DFT results

Calculations on an O atom (bonded to 2 In and 2 Ga; 3.13 Å from the defect) at an O vacancy holding two H (charge 0; as two H on metals; the missing O was bonded to 1 In, 1 Ga and 1 Zn; nearest metals Ga at 2.0 Å, Zn at 2.2 Å, In at 2.2 Å, Ga at 3.0 Å and Zn at 3.7 Å) in a-InGaZnO₄ at a low density of 4.75 g/cm³ with LAK on r2SCAN geometries (remark: such values missed their lab check; a learned potential made the glass) yield a ¹⁷O C_Q of 3.56 MHz.